First-principles data

PET-OMAD-S (machine-learned potential) run on In2PSb (P3m1) finished: formation energy = -0.1 eV/atom
PBE run on MgZnSiGeO6 (R3) finished: formation energy = -2.1 eV/atom
LDA run on LiGaO2 (001) surface (I41/amd), 6.4 Å thick layer (remark: doubtful: it includes the strain energy of another functional's geometry) finished: surface energy = 1.4 J/m2
GFN1-xTB (tight binding) run on CuAg3Br4 (P-43m) finished: computed band gap = 2.3 eV
PBEsol+D3(BJ) run on Si6SnC5 (P31m) finished: energy of mixing from SiSn and SiC in the P-6m2 structure = 174.1 meV/atom
WC run on TaMoGe2Si2 (Amm2) finished: density of states within about 0.4 eV of the Fermi level = 0.307 states/eV per atom
LDA run on CdSnGe2Te2 (R3m), sheet, thickness of 2 layers finished: density of states within about 0.2 eV of the Fermi level = 0.348 states/eV per atom
PBE run on In3PSb2 (11-20) surface (P3m1), 6.7 Å thick layer finished: ionization energy = 4.7 eV
LDA run on HfSSe (P3m1), neutral S vacancy (site 2 of 3), 36-atom cell, from the pure elements (remark: doubtful: it includes the strain energy of another functional's geometry) finished: formation energy = 4.6 eV
PBEsol run on AgCoAl (100) surface (I4mm), 5.8 Å thick layer finished: mean distance to the nearest neighbour = 2.433 Å, distance between the film's outermost nuclei = 4.403 Å, shortest distance between two atoms = 2.291 Å
PBEsol run on TiMnGa2 (110) surface (Pmmm), 4.4 Å thick layer finished: density of states within about 0.2 eV of the Fermi level = 0.972 states/eV per atom, spin polarisation near the Fermi level = -32.12 %, largest spin moment on one atom = 2.977 μB
PBEsol run on PtNiSi2 (010) surface (Pmc21), 11.6 Å thick layer finished: surface energy = 2.3 J/m2
PBE run on tetrataenite (NiFe) finished: net magnetic moment = 1.6 μB/atom; vs lab value: Fe0.5Ni0.5 (alloy, Fm-3m): saturation moment per atom 1.56 μB (single crystal, 300 K, disordered, volume magnetization)
MACE-MPA-0 (machine-learned potential) run on SnSiO4 (P21) finished: volume = 19 Å³/atom
PBEsol run on Ta2Cr3NbC6 (Pmmm) finished: mean distance from Cr to its 6 nearest neighbours = 2.154 Å
r2SCAN run on Ta3TiC4 (Cmmm), point defect V_Ta⁰ (site 1 of 2), supercell size: 32 atoms, reference: pure elements finished: formation energy = 4.6 eV
rev-vdW-DF2 run on CrTaSe4 (P-6m2), point defect Mo_Ta, 1 out of 4 (remark: doubtful) finished: density of states within about 0.4 eV of the Fermi level = 0.427 states/eV per atom
PBEsol run on TiGeO4 (010) surface (Cmmm), 9.6 Å thick layer finished: surface energy = 1.1 J/m2
PBE+D3 run on InGaSSe (R3m), sheet, thickness of 3 layers (remark: doubtful) finished: ionization energy = 6.1 eV
PBE run on GeSiO4 (C2) finished: volume = 16 Å³/atom
PBE run on Cd5S3Se2 (11-20) surface (R3m), 8.5 Å thick layer finished: surface energy = 0.3 J/m2
HSE06@PBE run on hexagonal CdTe (10-10) surface, 15.9 Å thick layer finished: electron affinity = 3.8 eV; vs lab value: CdTe (F-43m): electron affinity 4.28 eV (p-type)
PBEsol run on Ge9Si (I-4m2), point defect Al_Ge (site 2 of 5), 1 out of 27 finished: substitution energy = 0.4 eV
PET-MAD-S 1.6 (machine-learned potential) run on Zr5C2N3 (100) surface (C2/m), 14.6 Å thick layer finished: surface energy = 2.0 J/m2